Computed values

DFT-r2SCAN gives the neutral point defect Sn_i in monoclinic SnCd2Si2O8 [C2/m] (periodic cell with 26 atoms) a greatest distance moved by any host atom of 1.575 Å.

AM05 gives a monoclinic VTiO4(001) slab [C2/m] (slab thickness = 18.5 Å) a net magnetization of 0.17 μB/atom.

DFT-r2SCAN predicts that Re substituting for Nb in A15 Nb3Si [Pm-3n] (1 in 24) has a unit-cell parameter a of 5.083 Å, an average bond length at the dopant site (14 nearest neighbors) of 2.929 Å and a ΔV_atom/V_atom of -0.872 %.

DFT-r2SCAN predicts that the point defect Se_Sb in hexagonal BeNaSb [P63/mmc] (substituted fraction x = 1/8) has a computed maximum bandgap in the neighbourhood of the Fermi energy of 1.075 eV and a computed highest occupied to lowest unoccupied eigenvalue gap of 0.000 eV.